1. Sn8AuNi (C222), under uniaxial strain of +1.5% in the [001] direction: PBE volume 25.1 Å³ per atom
2. SbNbTe4 (P-6m2): PBE+D3(BJ) volume 27.6 Å³ per atom